Simulation summary

When N on O's site next to interstitial H in MgO (Fm-3m) (charge -1, spin 1/2, about Cs symmetry, nucleus: Mg with 1 H at 1.87 Å and 6 O at 2.07 to 2.19 Å, 1.87 Å from the atom with the most spin) is calculated with PBEsol on HSE06 geometries (remark: this charge is never the stable one; the isotropic part lacks core polarization), the isotropic ²⁵Mg hyperfine coupling a is 0.23 MHz and the axial ²⁵Mg hyperfine coupling b (A∥ = a + 2b) is -0.66 MHz.